Calculated properties

Formula & Symmetry & Case & Method & Result \\
\hline
ZrTi5O3 & P31m & - & SevenNet-0 (machine-learned potential) & bulk modulus K 187 GPa \\
IrMn₃Sc₂ & No. 166 & - & PBEsol & E_form -0.39 eV per atom \\
SeTe₇Zn₈ & No. 111 & - & HSE06 & theoretical energy band gap 2.25 eV \\
ZnCdSe2 & P-4m2 & - & PET-OMat-S (machine-learned potential) & E_form -0.65 eV per atom \\
In₄PbS₃ & No. 139 & - & r2SCAN & density of states N(E) averaged over approximately E_F ± 0.2 eV 0.258 states/eV per atom \\
K₂STe₂Zn₂ & No. 12 & - & r2SCAN & E_form -0.99 eV per atom \\
AsCaMgPSr & No. 36 & - & r2SCAN & theoretical energy band gap 1.35 eV \\
Br₃CsIn & No. 44 & (001) in-plane biaxial strain of -3% & SevenNet-0 (machine-learned potential) & mean atomic volume 46.3 Å3/atom \\
GeSi3C4 & P-4m2 & - & r2SCAN & lowest q = 0 optical phonon frequency ν_opt (minus sign if imaginary) 215.0 cm-1; average ε_∞ 6.777; zero-frequency electronic refractive index (directional average) 2.603 \\
Nb₃Ru & No. 223 & - & optB88-vdW & mean atomic volume 17.2 Å3/atom \\
GeTe₂Y₃ & No. 164 & - & r2SCAN+SOC & mean atomic volume 28.3 Å3/atom \\
Se₈Sn₃Te & No. 166 & - & rVV10 & density of states N(E) averaged over approximately E_F ± 0.4 eV 0.336 states/eV per atom \\